crystal; symmetry; case; theory; remark; result
amorphous indium gallium oxide with an atomic In:Ga ratio of 1:5; -; "O atom (bonded to 3 Ga; 1.54 Å from the defect) at interstitial H (charge -1; as a hydroxyl; nearest metals Ga at 2.5 Å, Ga at 2.5 Å, Ga at 2.6 Å, Ga at 2.6 Å and Ga at 2.9 Å)"; HSE06 on r2SCAN geometries; "such values missed their lab check; a learned potential made the glass; metals trap two of the electrons, and in HSE06 such forms are almost never as stable as charge +1; includes a lasting rearrangement of the glass"; quadrupole coupling C_Q of ¹⁷O 3.42 MHz
surface reaction CH2C(C)CH2_ads → CH2CC_ads + CH2_ads on NiAl(100), Al termination; -; -; RPBE//rev-vdW-DF2; not checked against measurements; reaction energy (each species adsorbed separately) 0.15 eV
amorphous Ga-Zn oxide (Ga:Zn = 5:1); -; "Ga atom (with a share of the trapped electrons; neighbours O at 1.92, 1.95 and 1.96 Å; nearest metal Zn at 2.43 Å; 3.13 Å from the defect) at interstitial H (charge -1; as a hydroxyl; nearest metals Ga at 2.3 Å, Ga at 2.4 Å, Ga at 2.6 Å, Zn at 2.7 Å and Ga at 3.1 Å)"; HSE06 ΔSCF on r2SCAN geometries; "not checked against measurements; a learned potential made the glass; metals trap two of the electrons; without the cell's charged background, about 0.2 eV higher per unit of positive charge"; core-level Ga 2p binding-energy shift (relative to its element's mean in the defect-free film) -0.60 eV
β-Si3N4(10-10) with 4.5 NH2 and 4.5 NH per nm²; -; "etch step (*N)SiF3 + HF(g) → *NH + SiF4(g) (HF breaking the last Si-N back bond; once the site has reacted with 2 HF; the site also has a dative bond to *NH2), 1.32 nm² cell"; HSE06-D3(BJ)//r2SCAN+rVV10; not checked against measurements; "adsorption energy before reaction (negative if bound) -0.75 eV; reaction energy (from the separated reactants to the separated products) -0.24 eV; reaction energy (from the separated reactants to the adsorbed products, before desorption) -1.30 eV; desorption energy of the gaseous product 1.06 eV"
splitting of surface-bound WO2Cl2 into adsorbed WO2Cl and one chlorine adatom on the silicon-terminated (112) face of tetragonal WSi2 precovered with 18.5 tungsten atoms per square nanometer; -; 1.24 nm² cell; RPBE//rev-vdW-DF2; "the surface itself rearranges; an adsorbed state may be short-lived; it may split as it lands; the layer is metastable"; activation barrier from the adsorbed reactant 0.20 eV
the reaction CH2CHCH2* → CH2CHCH* + H* on N/Ti-terminated TiN(100); -; -; harmonic transition-state theory on r2SCAN+rVV10//rev-vdW-DF2; the same calculation in rev-vdW-DF2 missed its lab check on barriers; "log10 of the forward rate constant in s⁻¹ (200 °C) -6.4; log10 of the forward rate constant in s⁻¹ (300 °C) -3.1; log10 of the forward rate constant in s⁻¹ (400 °C) -0.7; log10 of the backward rate constant in s⁻¹ (300 °C, per site at unit coverages) 8.1"
aqueous conversion of [Sn(C2H3O2)(OH)(H2O)] (distorted trigonal pyramidal, singlet, ligand bound by 1 carboxyl O) to [Sn(C2H3O2)(OH)] (trigonal pyramidal, singlet, ligand bound by 2 carboxyl O); -; "balanced by liquid water; ligand, in any protonation state: acetate"; LC-ωPBE-D3(BJ)/SMD//B3LYP-D4 with no outer waters; not checked against measurements; standard Gibbs energy change at 25 °C 2.1 kJ/mol
pristine Ru(0001); -; one impact of a neutral 5 eV Cl atom, incident along the normal, aimed at a point 0.1 Å from the highest Ru atom, on a line that passes 0.10 Å from Ru at the top and 1.48 Å from Ru 2.0 Å below the top, slab at 0 K, depths below the host's highest atom, negative above it; r2SCAN molecular dynamics; one trajectory, not a mean; "kinetic energy of the slab (at 75.5 fs) 2.76 eV; kinetic energy of the slab (at 101.3 fs) 1.94 eV; kinetic energy of the slab (at 181.7 fs) 2.70 eV; kinetic energy of the slab (at 262.1 fs) 2.67 eV; kinetic energy of the slab (at 334.1 fs) 3.48 eV; kinetic energy of the slab (at 392.2 fs) 3.28 eV"
a single Hf adatom on Rh(110); -; -; transition-state theory on RPBE with PBEsol's prefactor; "the same calculation in r2SCAN+rVV10 missed its lab check on barriers; the adatom is metastable, as it's lower once it enters or rearranges the surface; the prefactor is assumed, and may be tenfold off"; "rate per path of exchange with a surface atom (25 °C) 460000 s⁻¹; rate per path of exchange with a surface atom (100 °C) 9e+06 s⁻¹; rate per path of exchange with a surface atom (250 °C) 2.6e+08 s⁻¹; rate per path of exchange with a surface atom (400 °C) 1.7e+09 s⁻¹"
In-Ga-Zn oxide (amorphous, 1:4:1 metal atomic ratio); -; O atom (bonded to 3 Ga at 1.86 to 1.88 Å), defect-free, quenched sample 5; r2SCAN with semicore states; "such values missed their lab check; a learned potential made the glass"; quadrupole coupling C_Q of ¹⁷O 5.78 MHz
monoclinic hafnia; P21/c, #14; defect pair of substitutional N on the O site and substitutional S on the O site (N_O–S_O), charge 0, spin 1/2, on the O site with 4 Hf at a mean 2.20 Å and the O site with 3 Hf at a mean 2.08 Å, about C1 symmetry, nucleus: O with 4 Hf at 2.14 to 2.30 Å, 5.36 Å from the atom with the most spin; hybrid DFT (HSE06); "this charge is never the stable one; the sign means little, as η is near 1"; "quadrupole coupling eQVzz/h of ¹⁷O 0.89 MHz; field-gradient asymmetry η 0.97"
bare (11-20) face of AlN; -; "reaction C3H8(g) → CH(CH3)2* + H* (dissociative adsorption; CH(CH3)2 goes to the Al atom and H to the N atom) at two bonded surface atoms (bare Al and bare N), 1.07 nm² cell"; r2SCAN+rVV10; this method missed its lab check on barriers; "activation barrier (from the adsorbed state) 1.46 eV; transition-state energy (relative to the separated reactants) 0.89 eV; reverse barrier 1.51 eV; overall barrier (largest rise from any state to a later one) 1.46 eV"
amorphous indium gallium oxide with an atomic In:Ga ratio of 1:2; -; "Ga atom (neighbours O at 1.86, 1.91, 1.93 and 1.97 Å; nearest metal In at 3.08 Å; 2.0 Å from the defect) at an O vacancy (charge +1; the missing O was bonded to 1 In and 2 Ga; nearest metals Ga at 2.0 Å, In at 2.0 Å, Ga at 2.5 Å, Ga at 3.0 Å and Ga at 3.4 Å)"; HSE06 on r2SCAN geometries; "a learned potential made the glass; this form is never the stable one in HSE06"; "net s spin on the atom (in its PAW sphere) 0.014 electrons; net p spin on the atom (in its PAW sphere) 0.016 electrons; net d spin on the atom (in its PAW sphere) 0.007 electrons"
ordered In0.25Al0.75P; P-43m, #215; substitutional Bi on the P site (Bi_P), an ordered alloy, in the growth that favours it most, with chemical potentials relative to the elements of -0.17 eV for Bi and -0.76 eV for P; r2SCAN with HSE06 band edges; not checked against measurements; "formation energy with Fermi level at valence band top (charge +2) 1.24 eV; formation energy with Fermi level at valence band top (charge +1) 1.07 eV; formation energy with Fermi level at valence band top (charge 0) 1.43 eV; formation energy with Fermi level in mid gap 1.43 eV"
B1 lead(II) sulfide; -; Na in an interstitial position (Na_i); DD-RSH-CAM + a hydrogenic model with r2SCAN's band mass; "a lower state may be missing; spin-orbit coupling matters here, and is left out; this method missed its lab check"; "transition level above valence band (+1/0) 0.59 eV; transition level below conduction band (+1/0) 0.00 eV"
elementary step Ir(acac)3* → Ir(CH3C(O)CC(CH3)O)(acac)2* + H* on Ir(111) with 3.1 C2H5 nm⁻² preadsorbed; -; 1.61 nm² cell, acac: acetylacetonate; RPBE//rev-vdW-DF2; "the barrier may be too high, as the path starts above the reactants' lowest state; any barrier to entering the layer is left out"; energy of the transition state relative to the gas-phase reactant 4.44 eV